Calculations on a 6-atom Pt cluster on monolayer MoTe2 (lowest form found, unreacted with the surface) with PBEsol (remark: the same calculation in r2SCAN+rVV10 missed its lab check; rests on an intact structure that is metastable against reacting with the surface; the program warned about an electronic state) yield a binding energy per atom against free atoms (positive if bound) of 4.59 eV.